Simulation summary

| formula | space group | case | functional | result |
|---|---|---|---|---|
| Si<sub>3</sub>N<sub>4</sub> (silicon nitride) | - | N knock-on, β-Si<sub>3</sub>N<sub>4</sub> lattice, threefold-axis site, 3 Si nearest neighbours, 182-atom supercell, 0 K, displacement direction [-0.96 1 -0.04 0.97], 15° from the closest bond direction, line passing 0.5 Å from the Si atom 1.7 Å ahead, one trajectory after a 42.8 eV kick | r²SCAN molecular dynamics | time to peak potential energy 53.3 fs; PKA displacement at the potential energy maximum 2.65 Å; d<sub>min</sub>(N–N) reached in the cell 1.19 Å; shortest N-Si interatomic distance in the supercell during the trajectory 1.05 Å; d<sub>min</sub>(Si–Si) reached in the cell 2.14 Å |
| Sb2Te3 | - | recoiling Te atom, tetradymite structure, bonded to 6 Sb, 140-atom cell at 0 K, at r2SCAN+rVV10's lattice, kicked along [0.07 -1 0.93 0.13], 47° from pointing at a bonded neighbour, on a line that passes 1.9 Å from the Te atom 4.0 Å ahead, one trajectory after a recoil of 13.1 eV | r²SCAN molecular dynamics | time to peak potential energy 274.4 fs; PKA displacement at the potential energy maximum 3.53 Å; d<sub>min</sub>(Sb–Sb) reached in the cell 2.88 Å; shortest Sb-Te interatomic distance in the supercell during the trajectory 2.44 Å; d<sub>min</sub>(Te–Te) reached in the cell 2.41 Å |
| GaP | F-43m | recoiling Ga atom, bonded to 4 P, 144-atom cell at 0 K, kicked along [1 1 0.17], 28° from pointing at a bonded neighbour, on a line that passes 0.5 Å from the Ga atom 3.8 Å ahead, one trajectory after a recoil of 35.7 eV | r²SCAN molecular dynamics | time to peak potential energy 135.2 fs; PKA displacement at the potential energy maximum 3.97 Å; d<sub>min</sub>(Ga–Ga) reached in the cell 1.66 Å; shortest Ga-P interatomic distance in the supercell during the trajectory 1.65 Å; d<sub>min</sub>(P–P) reached in the cell 1.87 Å |
| AlAs | F-43m | recoiling Al atom, bonded to 4 As, 144-atom cell at 0 K, kicked along [0.27 -0.77 1], 48° from pointing at a bonded neighbour, on a line that passes 1.0 Å from the Al atom 3.9 Å ahead, one trajectory after a recoil of 10.9 eV | r²SCAN molecular dynamics | time to peak potential energy 142.1 fs; PKA displacement at the potential energy maximum 4.99 Å; d<sub>min</sub>(Al–Al) reached in the cell 2.35 Å; shortest Al-As interatomic distance in the supercell during the trajectory 1.99 Å; d<sub>min</sub>(As–As) reached in the cell 3.13 Å |